Calculated properties

## diamond cubic Si (Fd-3m), substitutional chlorine impurity (Cl_{Si}), charge 0, spin 1/2, about C1 symmetry, nucleus: Si with 4 Si at 2.35 to 2.36 Å, 3.63 Å from the atom with the most spin
DD-PBE0 on HSE06 geometries results
remark: may be spin-contaminated
Voronoi atomic spin population ρ: 0.031 electrons

## monoclinic HfO2 (P2_1/c), complex formed by an yttrium substitutional on hafnium and interstitial copper (Y_{Hf}–Cu_{i}), charge -1, spin 1/2, about C1 symmetry, nucleus: Hf with 7 O at 2.08 to 2.27 Å and 1 Cu at 2.70 Å, 2.7 Å from the atom with the most spin
hybrid DFT (HSE06) results
remark: this charge is never the stable one
Voronoi atomic spin population ρ: 0.117 electrons
atomic s spin population ρ_s (PAW sphere): 0.001 electrons
net p-electron spin within the atom's projector augmented-wave sphere: 0.002 electrons
atomic d spin population ρ_d (PAW sphere): 0.100 electrons

## β-Ga2O3, complex formed by a carbon substitutional on oxygen and a germanium substitutional on gallium (C_{O}–Ge_{Ga}), charge 0, spin 1/2, on the Ga site with 4 O at a mean 1.84 Å and the O site with 3 Ga at a mean 1.87 Å, about C1 symmetry, nucleus: C with 1 Ge at 1.83 Å and 2 Ga at 1.89 to 1.93 Å, part of the defect and with the most spin
r2SCAN on HSE06 geometries results
Voronoi atomic spin population ρ: 0.811 electrons

## HfSiO4 (I41/amd), Ti on Hf's site, charge -2, spin 1, about Cs symmetry, nucleus: Ti with 8 O at 2.12 to 2.71 Å, part of the defect and with the most spin
PBEsol on HSE06 geometries results
Voronoi atomic spin population ρ: 1.580 electrons

## zinc blende GaAs (F-43m), manganese substitutional on gallium (Mn_{Ga}), charge 0, spin 2, about C3v symmetry, nucleus: Ga with 4 As at 2.44 to 2.46 Å, 4.01 Å from the atom with the most spin, mean of 3 alike
hybrid DFT (HSE06) results
Voronoi atomic spin population ρ: 0.008 electrons
atomic s spin population ρ_s (PAW sphere): 0.005 electrons
net p-electron spin within the atom's projector augmented-wave sphere: 0.004 electrons
atomic d spin population ρ_d (PAW sphere): -0.004 electrons

## HfZrO4 (Pc), yttrium substitutional on zirconium (Y_{Zr}), polar orthorhombic phase, Hf and Zr in alternate (001) planes, charge 0, spin 1/2, about C1 symmetry, nucleus: Y with 7 O at 2.15 to 2.38 Å, part of the defect, 2.38 Å from the atom with the most spin
PBEsol on HSE06 geometries results
remark: a lower, rearranged state exists
Voronoi atomic spin population ρ: -0.002 electrons

## diamond-cubic Ge, substitutional manganese impurity (Mn_{Ge}), at the measured lattice, charge -1, spin 2, about Cs symmetry, nucleus: Mn with 4 Ge at 2.46 to 2.50 Å, part of the defect and with the most spin
PBEsol on HSE06 geometries results
Voronoi atomic spin population ρ: 3.929 electrons

## β-Si3N4 (P63/m), Re on Si's site, charge +2, spin 1/2, about Cs symmetry, nucleus: Si with 4 N at 1.70 to 1.78 Å, 3.03 Å from the atom with the most spin, mean of 2 alike
DD-PBE0 on HSE06 geometries results
Voronoi atomic spin population ρ: 0.010 electrons

## monoclinic ZrO2 (P2_1/c), complex formed by a lanthanum substitutional on zirconium and a tantalum substitutional on zirconium (La_{Zr}–Ta_{Zr}), charge -1, spin 1/2, about C1 symmetry, nucleus: Zr with 7 O at 2.05 to 2.27 Å, 3.41 Å from the atom with the most spin
hybrid DFT (HSE06) results
Voronoi atomic spin population ρ: 0.012 electrons
atomic s spin population ρ_s (PAW sphere): 0.003 electrons
atomic d spin population ρ_d (PAW sphere): 0.009 electrons

## zinc blende SiGe (F-43m), rhenium substitutional on silicon (Re_{Si}), an ordered alloy, charge 0, spin 1/2, about D2d symmetry, nucleus: Ge with 3 Si at 2.41 Å and 1 Re at 2.42 Å, 2.42 Å from the atom with the most spin, mean of 4 alike
DD-PBE0 on HSE06 geometries results
Voronoi atomic spin population ρ: -0.001 electrons

## 4H-SiC, complex formed by a boron substitutional on carbon and a chlorine substitutional on carbon (B_{C}–Cl_{C}), 4H polytype, charge -1, spin 1/2, on the hexagonal site of C and the quasi-cubic site of C, about C1 symmetry, nucleus: Si with 4 C at 1.89 to 1.90 Å and 1 Si at 2.64 Å, 2.64 Å from the atom with the most spin
PBEsol on HSE06 geometries results
Voronoi atomic spin population ρ: 0.054 electrons

## wurtzite ZnO (P63mc), Rh on Zn's site, charge 0, spin 3/2, about C3v symmetry, nucleus: Rh with 4 O at 2.11 to 2.14 Å, part of the defect and with the most spin
hybrid DFT (HSE06) results
Voronoi atomic spin population ρ: 2.350 electrons
atomic s spin population ρ_s (PAW sphere): 0.003 electrons
net p-electron spin within the atom's projector augmented-wave sphere: 0.035 electrons
atomic d spin population ρ_d (PAW sphere): 2.152 electrons
f component of the site's PAW-sphere spin magnetisation: 0.001 electrons

## wurtzite GaN (P6_3mc), ruthenium substitutional on gallium (Ru_{Ga}), charge 0, spin 1/2, about Cs symmetry, nucleus: Ru with 4 N at 2.00 to 2.04 Å, part of the defect and with the most spin
r2SCAN on HSE06 geometries results
Voronoi atomic spin population ρ: 0.663 electrons

## cubic Y2O3 (Ia-3), vacancy of Y next to interstitial H, charge -1, spin 1/2, on the Y site with 6 O at a mean 2.28 Å, about C1 symmetry, nucleus: Y with 6 O at 2.21 to 2.35 Å, 2.34 Å from the atom with the most spin
r2SCAN on HSE06 geometries results
remark: this charge is never the stable one
Voronoi atomic spin population ρ: -0.009 electrons

## hexagonal La2O3 (P-3m1), complex formed by a nitrogen substitutional on oxygen and a zirconium substitutional on lanthanum (N_{O}–Zr_{La}), charge +3, spin 1/2, on the O site with 4 La at a mean 2.39 Å, about C1 symmetry, nucleus: La with 6 O at 2.33 to 2.74 Å and 1 N at 2.57 Å, 2.57 Å from the atom with the most spin
r2SCAN on HSE06 geometries results
Voronoi atomic spin population ρ: -0.004 electrons

## α-quartz SiO2 (P3221), Cd on Si's site, charge -1, spin 1/2, about C1 symmetry, nucleus: Si with 4 O at 1.60 to 1.62 Å, 3.51 Å from the atom with the most spin
PBEsol on HSE06 geometries results
Voronoi atomic spin population ρ: 0.000 electrons